HSE06 on r2SCAN geometries predicts that an In atom (bonded to 6 O at 2.06 to 2.30 Å) in a-InGaZnO<sub>4</sub> model prepared by cooling at 3 K/ps (defect-free, melt-quenched sample 5) (remark: such values missed their lab check, which had only other elements; a learned potential made the glass) has a ¹¹⁵In quadrupolar coupling constant C_Q of -178 MHz.